DFT results

When a near-interface Ge dangling bond with two O and one Ge back-bonds at GeO₂ on Ge(001) (model 2) (1.1 Å into the amorphous GeO2 from interface 1, total charge 0, reaction: Ge-H + H2O → Ge-OH + H2) is calculated with HSE06 + transition-state theory with a kT/h prefactor (remark: one path at one site in one model; an end point may not be fully relaxed; more than one step, with one saddle converged; not checked against measurements), the base-10 logarithm of the zero-point-corrected forward rate in s⁻¹ at 125 °C is -2.2 and the base-10 logarithm of the zero-point-corrected forward rate in s⁻¹ at 400 °C is 4.2.
We ran HISS + transition-state theory with a kT/h prefactor on a C DB backed by three Si atoms near the interface of SiO₂ with the polar faces of 4H-SiC, interface model 3 (0.8 Å into the 4H-SiC from interface 2, the C face, (000-1), of 4H-SiC against SiO2, total charge +1, reaction: C-H + H on an anion → bare C + H2) (remark: one path at one site in one model; an end point may not be fully relaxed; the same calculation in HSE06 missed its lab check) and found that its base-10 logarithm of the zero-point-corrected forward rate in s⁻¹ at 125 °C is -17.1 and its base-10 logarithm of the zero-point-corrected forward rate in s⁻¹ at 400 °C is -4.6.
When the •Si≡O3 defect near the interface of SiO₂ on Si-strained Si₀.₅Ge₀.₅(001) (3.6 Å into the amorphous SiO2 from interface 2, total charge 0, reaction: Si-H + H′2 → Si-H′ + HH′) is calculated with r2SCAN+rVV10 + transition-state theory with a kT/h prefactor (remark: one path at one site in one model; an end point may not be fully relaxed; the same calculation in HSE06 missed its lab check), the base-10 logarithm of the zero-point-corrected forward rate in s⁻¹ at 125 °C is -16.5 and the base-10 logarithm of the zero-point-corrected forward rate in s⁻¹ at 400 °C is -4.3.
When a threefold-coordinated Si atom bonded to two O and one Si near the interface of SiO₂ on Si₀.₇₅Ge₀.₂₅(110) strained to the in-plane lattice constant of Si (1.4 Å into the amorphous SiO2 from interface 1, total charge 0, reaction: Si-H + HCl → Si-Cl + H2) is calculated with r2SCAN+rVV10 + transition-state theory with a kT/h prefactor (remark: one path at one site in one model; not checked against measurements), the base-10 logarithm of the zero-point-corrected forward rate in s⁻¹ at 125 °C is -2.3 and the base-10 logarithm of the zero-point-corrected forward rate in s⁻¹ at 400 °C is 4.1.